{"compound": "Fe3 Mn1 Ti2", "space_group": "P63/mmc, No. 194", "system": "(10-10) facet", "method": "RPBE", "adsorption energy of O by RPBE [eV]": -2.59}
{"compound": "Ag16 Cu8 P7 Se32 Tc1", "space_group": "P1, No. 1", "method": "r²SCAN", "remark": "the magnetic order is undecided", "largest atomic moment [μB]": 1.13, "magnetisation [T]": 0.02, "lead of parallel spins over the best other order [meV per magnetic atom]": -1}
{"compound": "Mn4 Si4 Zr3", "space_group": "Immm, No. 71", "system": "(121) facet", "method": "r²SCAN", "adsorption energy of H by r2SCAN [eV]": -0.883}
{"compound": "C1 Pt32", "space_group": "P-43m, No. 215", "system": "ISPIN = 1", "method": "r²SCAN", "volume [Å³/atom]": 15.2}
{"compound": "Ge3 Te4", "space_group": "R-3m, No. 166", "method": "r²SCAN+D4", "density [g/cm³]": 6.30, "energy above competing phases [meV/atom]": 35, "states at Fermi level [per eV per atom]": 0.62}
{"compound": "Au1 Ge63", "space_group": "P-43m, No. 215", "method": "r²SCAN", "energy of formation [eV/atom]": 0.02}
{"compound": "Hf1 Mg2 Zr2", "space_group": "I4/mmm, No. 139", "system": "(001) facet", "method": "r²SCAN", "work function [eV]": 3.00}
{"compound": "Cd1 Se4 Zn3", "space_group": "I-42m, No. 121", "method": "r²SCAN+rVV10", "density [g/cm³]": 5.44, "energy above competing phases [meV/atom]": 7, "cohesive energy [eV/atom]": 2.93}
{"compound": "molybdenum borocarbide (Mo2BC)", "space_group": "Cmcm, No. 63", "system": "(111) facet", "method": "PBEsol", "work function [eV]": 4.59}
{"compound": "Ga8 Ir3 Lu3", "space_group": "Immm, No. 71", "method": "r²SCAN", "bulk modulus [GPa]": 114}
{"compound": "La27Ir17Si", "space_group": "P1", "method": "r²SCAN", "remark": "the magnetic order is undecided", "largest atomic moment [μB]": 0.02, "magnetisation [T]": 0.01, "size of the spin polarisation at Fermi level [%]": 7}
{"compound": "Ir2 Mg1 Sc1", "space_group": "P4/mmm, No. 123", "method": "r²SCAN", "calculated band gap [eV]": 0.00}
{"compound": "MgH2", "space_group": "Pbca", "system": "(121) surface", "method": "r²SCAN", "ionization energy [eV]": 5.59}
{"compound": "CaCuGe3", "space_group": "P2/m", "method": "r²SCAN", "volume [Å³/atom]": 19.2}
{"compound": "La1 S3 Sb1", "space_group": "P21/c, No. 14", "method": "r²SCAN", "density [g/cm³]": 4.35, "energy above competing phases [meV/atom]": 28, "cohesive energy [eV/atom]": 4.45}
{"compound": "In4 Sn1 Te7", "space_group": "Pmn21, No. 31", "system": "neutral Te vacancy, Te-rich chemical potentials", "method": "r²SCAN+rVV10", "defect formation energy [eV]": 1.06}
{"compound": "Ga2 Ge1 Mg1 N4", "space_group": "I-42m, No. 121", "method": "HSE06", "calculated least direct gap [eV]": 3.43, "calculated band gap with spin-orbit coupling [eV]": 3.43}
{"compound": "B6 Co21 Cr2", "space_group": "Fm-3m, No. 225", "system": "(111) facet", "method": "r²SCAN", "adsorption energy of H2O by r2SCAN [eV]": -0.69, "adsorption energy of NH3 by r2SCAN [eV]": -1.07, "adsorption energy of H2O less that of NH3 by r2SCAN [eV]": 0.386}
{"compound": "Ga1 In3 O6", "space_group": "R-3, No. 148", "method": "r²SCAN", "electronic permittivity by r2SCAN": 4.23}
{"compound": "Ba2 In1 Rh2", "space_group": "C2/c, No. 15", "system": "(11-1) facet", "method": "r²SCAN+rVV10", "work function [eV]": 2.49}
{"compound": "Ag2 Au3", "space_group": "P4/m, No. 83", "method": "r²SCAN+rVV10", "energy of formation [eV/atom]": -0.07}
{"compound": "Ba1 Zn1", "space_group": "Pm-3m, No. 221", "method": "r²SCAN", "density [g/cm³]": 4.96, "energy above competing phases [meV/atom]": 31, "cohesive energy [eV/atom]": 1.91, "states at Fermi level [per eV per atom]": 0.72}
{"compound": "Al7 O32 Pd1 Ru8", "space_group": "P-1, No. 2", "method": "r²SCAN", "calculated band gap [eV]": 0.00}
{"compound": "Nb2 Pd3 Se8", "space_group": "Pbam, No. 55", "method": "HSE06", "calculated band gap [eV]": 1.01}